r2SCAN meta-GGA run on orthorhombic Br1 Cl3 Pd1 Tl2 [Amm2], bromine-site selenium, substituted fraction x = 1/4 finished: lattice constant a = 4.223 Å, lattice constant b = 10.31 Å, lattice constant c = 10.11 Å, mean distance from the doped site to its nearest neighbour = 2.344 Å, change in volume per atom = -1.187 %
r2SCAN meta-GGA run on cubic Br6 Cs2 Po1 [Fm-3m], polonium-site bismuth, substituted fraction x = 1/4 finished: lattice constant a = 11.13 Å, mean distance from the doped site to its 6 nearest neighbours = 2.786 Å, change in volume per atom = -0.603 %